crystal & system & theory & remark & s-orbital spin population in the atom's PAW sphere [electrons] & p-orbital spin population in the atom's PAW sphere [electrons] & atomic d spin population ρ_d within the PAW radius [electrons] \\
\hline
a-InGaZnO4 obtained at a quenching rate of 270 K ps⁻¹ & In atom (neighbours O at 2.07, 2.13, 2.19, 2.20, 2.20 and 2.45 Å; nearest metal Zn at 2.93 Å; 4.3 Å from the defect) at interstitial H (charge 0; as H on metal; nearest metals Zn at 1.8 Å, Zn at 2.0 Å, In at 2.3 Å, Ga at 2.7 Å and Ga at 3.1 Å) & LAK on r2SCAN geometries & a learned potential made the glass; this form is never the stable one in HSE06 & -0.002 & -0.001 & 0.003 \\